DFT results

Within transition-state theory on r²SCAN+rVV10, one H2O molecule in amorphous hydrogenated silicon with 10 at.% hydrogen content (simulated as H12Si108) (at the bottleneck of one cell, 16-membered Si ring, centered 1.42 Å from the nearest atom of the unperturbed glass, shortest contact H–H 1.39 Å) (remark: not checked against measurements; a learned potential made the glass; for the intact gas, which may also react with the glass; one of the path's saddles is unconfirmed, so the barrier may be too low; uncertain by an order of magnitude or more; a real film may be far more permeable) is found to have a decimal logarithm of the permeability P (mol m⁻¹ s⁻¹ Pa⁻¹) of that simulation cell in the dilute-gas limit at 200 °C of -26.5 and a decimal logarithm of the permeability P (mol m⁻¹ s⁻¹ Pa⁻¹) of that simulation cell in the dilute-gas limit at 400 °C of -23.1.

Within rev-vdW-DF2, SiHN(C(CH3)(NCH3))(CH3) adsorbed at the (111) facet of Ir is found to have a net Bader charge of the adsorbate of 0.97 e, an adsorbate-induced work function change, one adsorbate per 1.03 nm² of -1.89 eV and a largest harmonic frequency of the adsorbed species of 3092 1/cm.

A zinc-for-titanium substitution (ZnTi) in anatase (titanium dioxide) (charge -2, atom: O with 2 Ti at 1.86 Å and 1 Zn at 2.17 Å, 2.2 Å from the defect) was studied in PBEsol ΔSCF on r²SCAN geometries (remark: such values missed their lab check), where its O 1s binding energy shift with respect to the pristine bulk equals -0.46 eV.

An O atom (bonded to 1 In and 2 Ga; 3.16 Å from the defect) at an O vacancy (charge +2; the missing O was bonded to 2 Ga and 1 Zn; nearest metals Ga at 2.2 Å, Zn at 2.3 Å, Ga at 2.6 Å, Zn at 3.0 Å and Ga at 3.3 Å) in InGaZnO4 (amorphous, low density, 5.24 g/cm³) was studied in DFT-r2SCAN (remark: such values missed their lab check; a learned potential made the glass; the structure isn't a minimum in HSE06; includes a lasting rearrangement of the glass), where its NQCC C_Q for ¹⁷O equals 6.43 MHz and its asymmetry parameter η of the electric field gradient tensor equals 0.86.

Within DFT (LDA), tetragonal (P42/nmc) Hf0.5Zr0.5O2 with Gd on 12.5% of the cation sites and compensating vacancies on 3.12% of the O sites (clamped to the polar phase's (001) plane at 0% biaxial strain, in its own lowest orientation, one quasi-random Hf14Zr14Gd4O62 cell) (remark: not checked against measurements; the tetragonal cell is distorted, and is tetragonal only on average) is found to have an average high-frequency dielectric constant ε∞ of 5.24.

gaseous MnI3⁺ (sextet, rearranged, cation of: manganese triiodide) was studied in ωB97X-D3(BJ), where its stockholder (Hirshfeld) charge on Mn equals 0.42 e, its Hirshfeld q_min(I) equals -0.07 e, its maximum I partial atomic charge (Hirshfeld) equals 0.32 e, its integrated spin density on the Mn atom (Hirshfeld partitioning) equals 4.67, its lowest Hirshfeld atomic spin density among the I atoms equals 0.08 and its highest Hirshfeld-partitioned spin population at a single I center equals 0.18.

Within r²SCAN+rVV10//rev-vdW-DF2, Nb(CH3O)2 surface species on a NbSi2(10-12) slab with silicon termination (remark: the same calculation in rev-vdW-DF2 missed its lab check) is found to have an E_f (vs. Nb(s), CH4(g), H2O(g), H2(g)) of -0.53 eV.

Within optB88-vdW//rev-vdW-DF2, the H-transfer step from adsorbed N(CH3)3 to the Pt(111) surface, N(CH3)3* → CH3N(CH2)CH3* + H* (remark: the same calculation in rev-vdW-DF2 missed its lab check) is found to have a reaction barrier measured from the adsorbed reactant of 0.78 eV and a TS energy vs. gas-phase reactant of -0.70 eV.

a trivalent germanium center (three Ge-Ge back bonds) plus added fluorine near the (001) Ge/Al2O3 boundary (0.3 Å deep in Ge, interface 1, top Al2O3/Ge(001) interface) was studied in DFT-HSE06 (remark: one site in one model; shallow levels aren't counted; a lower structure may be missing; the passivant also bonds to other atoms; includes a wider rearrangement of the stack), where its thermodynamically stable charge state across the entire band gap of Ge equals 0.00 e.

Within HSE06 + Boltzmann transport with a constant mean free path, Zr5AgPb3 (P63/mcm, #193) (r2SCAN-relaxed structure) (remark: the same calculation in r2SCAN missed its lab check; the mean Hall coefficient's sign depends on the scattering that is assumed; so anisotropic that a polycrystal's value can lie far from the mean) is found to have a low-field ordinary Hall constant at 295 K for a field applied along the a direction (positive if hole-like) of 0.365 ×10⁻¹⁰ m³/C, a low-field ordinary RH (295 K, H ∥ c) of 0.212 ×10⁻¹⁰ m³/C and a direction-averaged ordinary low-field Hall coefficient RH at 295 K (negative for electrons) of 0.314 ×10⁻¹⁰ m³/C.

the surface reaction CH3C_ads → CH3_ads + C_ads at the Al/Sc-terminated (111) surface of Al3Sc was studied in RPBE//rev-vdW-DF2 (remark: not checked against measurements; an adsorbed atom has sunk below the surface), where its reaction energy with each species adsorbed separately equals -0.14 eV.

The reaction [C4H9S]* + ZrCl4 → Cl* + [C4H9S]ZrCl3* at a full inhibitor layer of butanethiol (bound by BuSH → C4H9S* + ½ H2; 5.6 per nm²), less one molecule per cell, on clean TiN(100) (1.78 nm² periodic slab model) was studied in optB88-vdW//r²SCAN+rVV10 (remark: not checked against measurements; in the adsorbed product the ligand only bridges to the surface; other bonds change too; the reference layer relaxed to a lower form), where its energy of the adsorbed products relative to the separated reactants equals -1.03 eV.

gaseous CH3CH(CH3)NCCHNC(CH3)CH3 (10 Pa in 100 Pa of N2) was studied in unimolecular rate theory on CCSD(T)//PBE0-D3(BJ) (remark: the same calculation in ωB97M-V missed its lab check on main-group rates; faster routes may be missing), where its common logarithm of the upper bound to the total one-step unimolecular thermal decomposition rate in s⁻¹ at 100 °C equals -5.2, its common logarithm of the upper bound to the total one-step unimolecular thermal decomposition rate in s⁻¹ at 200 °C equals 0.3, its common logarithm of the upper bound to the total one-step unimolecular thermal decomposition rate in s⁻¹ at 300 °C equals 3.7, its common logarithm of the upper bound to the total one-step unimolecular thermal decomposition rate in s⁻¹ at 400 °C equals 5.7 and its temperature giving an upper bound of 0.01 s⁻¹ on the total first-order rate constant for one-step unimolecular decomposition equals 150 °C.

Within DFT-r2SCAN, the Mn-F complex (substitutional Mn and off-center substitutional F on two Al sites) in aluminum (Fm-3m, #225) (cell with 108 lattice sites, actual separation 3.41 Å, nominal site separation 3.99 Å, 2 bridging host atoms, F 3-fold coordinated to Al) is found to have a change in relaxation volume upon pair formation of 0.4 Å³, a maximum displacement d_max of the host atoms of 0.18 Å, a Bader charge on Mn of -0.37 e, a shortest Mn-Al interatomic distance of 2.76 Å, an off-center displacement of Mn of 0.02 Å and a Bader charge on F of -1.05 e.

Within transition-state theory on rev-vdW-DF2//r²SCAN+rVV10, the reaction [C5HF6O2]* + HfCl4 → Cl* + [C5HF6O2]HfCl3* at a full inhibitor layer of hexafluoroacetylacetone (enol) (bound by Hhfac → C5HO2F6* + ½ H2; 2.5 per nm²) on bare Ru(0001) (1.57 nm² cell, gas at 10 Pa) (remark: not checked against measurements; from a constrained structure, not a true saddle; the top may be a constrained point on the way into the layer; with estimated vibrations) is found to have a log10 of the first-order rate constant for reaction of the adsorbed species, in s⁻¹, at 250 °C of 3.2.

Within DFT-r2SCAN, an O atom (bonded to 4 Zn; 2.55 Å from the defect) at an O vacancy (charge 0; the missing O was bonded to 1 In and 3 Zn; nearest metals Zn at 1.6 Å, Zn at 1.8 Å, In at 1.9 Å, Zn at 3.1 Å and Zn at 3.2 Å) in a-In-Zn-O (cation ratio In:Zn = 1:3) (remark: not checked against measurements; a learned potential made the glass; it may ionize in a larger cell; with the core hole its sign may differ) is found to have an O 1s BE shift (initial state only) vs. mean O BE of the defect-free film of 0.21 eV and a change in the atom's initial-state O 1s binding energy on introducing the defect of 0.18 eV.

Within r²SCAN+rVV10, polar orthorhombic (Pca21) Hf0.5Zr0.5O2 with Ti on 6.25% of the cation sites ((001) film at 0% biaxial strain, one quasi-random Hf15Zr15Ti2O64 cell, uniform polarization reversal through the tetragonal structure) (remark: this method missed its lab check; real films switch at far lower fields) is found to have a forward intrinsic coercive field (maximum-slope estimate from the switching path) of 10.8 MV/cm and an intrinsic Ec from the steepest slope of the path (backward) of 15.5 MV/cm.

Within rev-vdW-DF2, the loss of one H atom from adsorbed CH3NCH2 to the Al/Ir-terminated IrAl(110) surface, leaving CH3NCH* and H* (remark: not checked against measurements) is found to have a reaction energy with each species adsorbed separately of -0.35 eV.

Within HISS, an N dangling bond (backed by three Ga) near the interface of Al2O3 on Al0.25Ga0.75N(0001) (1.0 Å into the Al0.25Ga0.75N from interface 2, the N face, (000-1), of Al0.25Ga0.75N against Al2O3, total charge +1, reaction: among the atoms of N-H + H on an anion, a step that breaks N-H and O-H and forms N-H and O-H) (remark: one path at one site in one model; a more direct path may be much lower; a higher saddle may be missing; more than one step, with one saddle converged; not checked against measurements) is found to have an E(TS) − E(neutral DB) − E(H2, gas) − E(hole at Al0.25Ga0.75N VBM) of -2.35 eV.

Within ωB97M-V/SMD//B3LYP-D4 with no outer waters, the [Cu(C3H4N2)2]⁺ cation in water (linear, singlet, ligand bound by 2 ring N, protonated at ring N ×2; ligand, in any protonation state: imidazole) is found to have a HOMO level of -9.332 eV, an ε_LUMO (orbital may be diffuse) of 0.900 eV, a gas-to-solution transfer energy (continuum solvent model) of -196.4 kJ mol⁻¹ and an electric dipole moment μ (centre-of-mass origin) of 2.74 D.

Within harmonic transition-state theory on RPBE//rev-vdW-DF2, the reaction CH3NCH* → CH3N* + CH* on Mo/Si-terminated tetragonal MoSi2(110) is found to have a log10 of the forward rate constant in s⁻¹ at 200 °C of 0.8, a log10 of the forward rate constant in s⁻¹ at 300 °C of 3.0, a log10 of the forward rate constant in s⁻¹ at 400 °C of 4.6 and a log10 of the site-normalized backward rate constant in s⁻¹ at unit coverages, 300 °C of -6.6.

As on N's site in wurtzite AlN (P63mc) (neutral, 1e20 defects/cm³) was studied in HSE06 (partly with r²SCAN force constants) + T-matrix and Boltzmann transport (remark: the same calculation in r2SCAN missed its lab check), where its average phonon-defect scattering rate at 2 THz due to the mass difference only equals 0.71 ns⁻¹, its average phonon-defect scattering rate at 3 THz due to the mass difference only equals 4.8 ns⁻¹, its average phonon-defect scattering rate at 4 THz due to the mass difference only equals 24 ns⁻¹, its average phonon-defect scattering rate at 6 THz due to the mass difference only equals 190 ns⁻¹, its average phonon-defect scattering rate at 8 THz due to the mass difference only equals 59 ns⁻¹ and its average phonon-defect scattering rate at 12 THz due to the mass difference only equals 85 ns⁻¹.

Ge on La's site next to N on O's site in hexagonal La2O3 (P-3m1) (charge +2, at a 4-fold site of O, C1 symmetry, local vibrational mode: the 2nd highest of 3 found about its light atoms) was studied in DFT-r2SCAN (remark: its lab check passed, but had no case like this; further local modes may be missing), where its Δω_harm (¹⁴N → ¹⁵N at the defect N) equals -2.5 1/cm.

The reaction O-H* + O-InMe2* → (O)2InMe* + CH4 (later ligand exchange; following O-H* + InMe3 → O-InMe2* + CH4; the grafted In is bonded to one O and one OH of the surface) on hydroxylated α-Al2O3(0001) with 15.3 bridging OH/nm² (1.37 nm² simulation cell) was studied in ωB97M-V//r²SCAN+rVV10 (remark: r2SCAN+rVV10 missed its lab check on barriers), where its reaction barrier equals 1.10 eV and its reverse barrier from the adsorbed products equals 1.69 eV.

The etch step (*O)3Si(OH) + HCl(g) → (*O)2SiCl(OH) + *OH (HCl breaking the Si-O back bond) on amorphous SiO2 surface with 1.4 free OH/nm² (Si center with Si-O distances of 1.62, 1.64, 1.64 and 1.66 Å before reaction, 1.66 Å bond cleaved, 1.45 nm² simulation cell) was studied in HSE06-D3(BJ)//r²SCAN+rVV10 (remark: one patch of a glass that a learned potential made; one site of one small amorphous model; the surface is metastable, as it has a lower form), where its calculated band gap of the thin slab before the reaction step, including surface states equals 6.90 eV, its highest occupied level of the slab relative to the vacuum level before reaction equals -8.95 eV and its lowest unoccupied level of the slab relative to the vacuum level before reaction equals -2.05 eV.

Within transition-state theory on rev-vdW-DF2//r²SCAN+rVV10, ZrCl4 adsorbed on a full inhibitor layer of butanethiol (bound by BuSH → C4H9* + S* + ½ H2; 2.7 per nm²), less one molecule per cell, on bare W(110) surface (1.48 nm² periodic slab, gas held at 10 Pa) (remark: not checked against measurements; with estimated vibrations) is found to have a log10 of the fractional coverage of physisorbed or chemisorbed intact molecules in equilibrium with the gas at 250 °C, not counting reactions of 0.0.

NH2O⁻-induced splitting of Si(GeH3)(OH)2-GeH3 (SiGe model cluster) at its Si–Ge bond under aqueous conditions (3 extra explicit H2O, [etchant] = 1 M, associative pathway) was studied in ωB97M-V/SMD//B3LYP-D4 (remark: this method missed its lab check; the change with temperature is unreliable; ωB97M-V's barriers for Ge and SiGe are far above those from measured etch rates), where its free energy of activation ΔG_act (80 °C, max. rise from reactants or any prior minimum) equals 39.1 kJ mol⁻¹ and its log10 of the Eyring rate constant per bond (s⁻¹) at 80 °C and 1 M etchant equals 7.1.

The band of the rock of GeH3 bonded to Si (mixed with the motion of the slab's own bonds; 2 modes per cell) at the reacting site after the step GeH4(g) → GeH3* + H* (at the two atoms of one dimer (bare Si and bare Si)) on clean Si0.75Ge0.25(001)-2×1 (2.4 nm² cell) was studied in rev-vdW-DF2 (remark: the product may have lower forms), where its harmonic band position averaged over modes with intensities as weights equals 451 1/cm.

Within a collision-limit estimate on CCSD(T)//PBE0-D3(BJ), the gas-phase reaction GaMe2(CF3) → GaMe2 + CF3 (remark: not checked against measurements) is found to have a log10 of an upper bound on the high-pressure rate constant in s⁻¹ at 200 °C of -17.9, a log10 of an upper bound on the high-pressure rate constant in s⁻¹ at 300 °C of -11.6 and a log10 of an upper bound on the high-pressure rate constant in s⁻¹ at 400 °C of -7.3.

Within a mean-field microkinetic model on rev-vdW-DF2 (worse than guessing on published processes), CoCl2/Al(CH3)2Cl/H2 thermal ALD of CoAl (dosed in that order) on Al/Co-terminated CoAl(110) (doses: 10 Pa for 2 s then 100 Pa for 10 s then 100 Pa for 10 s, with 5 s purges) (remark: this model missed its lab check; growth from the precursor alone may be false; unlimited, CVD-like growth from an endless supply of gas, off the film's composition) is found to have a net areal density of Al atoms added per cycle at 400 °C of 3.9 atoms/nm² and a net areal density of Co atoms added per cycle at 400 °C of 21 atoms/nm².

a T-phase (P42/nmc) HfO2 (112) film with 8 layers of metal ions and vacuum on both sides (indexed using lattice parameters 3.6, 3.6 and 5.2 Å, applied biaxial strain of +1.5%, nothing adsorbed) was studied in LDA on r²SCAN+rVV10 geometries (remark: not checked against measurements), where its energy of the corresponding bulk at the same strain with respect to unstrained monoclinic (P21/c) bulk equals 142.3 meV per cation.

silicon–oxygen bond rupture by F⁻ together with NH4⁺ in water for the Si(OSiH3)2(CH3)–OSiH3 cluster representing a low-k organosilicate (associative mechanism, not the lowest pathway located, 3 additional explicit waters, preformed etchant complex at 1 mol/L) was studied in ωB97M-V/SMD//B3LYP-D4 (remark: this method missed its lab check), where its free energy of activation ΔG_act (25 °C, max. rise from reactants or any prior minimum) equals 80.2 kJ mol⁻¹.